Simulation summary

- fluorite-type PtAl2 in Fm-3m, (3 1 1) face, 3.6 Å thin film: DFT-r2SCAN work function 4.29 eV
- TiS2, Bi_S in a sheet, 1/24 substitution: DFT-r2SCAN (remark: doubtful) work function 5.12 eV
- VWTaC3 in P3m1, (11-20) surface, 4.6 Å film: SG4 work function 4.35 eV
- Sc5Ir4Pd in P4/mmm, (1 1 0) face, 6.7 Å thin film: DFT-r2SCAN work function 4.14 eV
- SrAg5In in I-4m2, (100) surface, 10.8 Å film: DFT-PBEsol work function 4.10 eV
- HfNbWC3 in P3m1, (11-20) face, 6.3 Å thin film: r2SCAN+D3(BJ) work function 3.78 eV
- Nb2Mn3Al in P63/mmc, (10-10) surface, 8.3 Å film: DFT-r2SCAN (remark: doubtful) work function 4.30 eV
- RuRh4Pt4 in I4/mmm, (100) surface, 12.2 Å film: DFT-PBEsol work function 4.96 eV
- Rb2PdH2 in I4/mmm, (100) surface, 10.6 Å film: optPBE-vdW (remark: doubtful) work function 2.74 eV
- Pt2CuIn4 in R-3m, (10-11) face, 3.7 Å thin film: r2SCAN+SOC work function 4.04 eV
- NbAsSe5, Mo substituting for Nb in a sheet, 1 in 4: HSE12s (remark: doubtful) work function 4.82 eV
- NiCu5Al6 in Cmmm, (010) surface, 18.5 Å film: DFT-PBEsol (remark: doubtful: the k-mesh, or the interpolation on it, may be too coarse) work function 4.63 eV